Computed values

We ran DFT-r2SCAN on RbFeO2 (space group No. 33) (element: Fe) and found that its ⁵⁷Fe ΔδIS (max − min over sites) is 0.00 mm/s and its iron-57 quadrupolar splitting (QS) is 0.17 mm/s.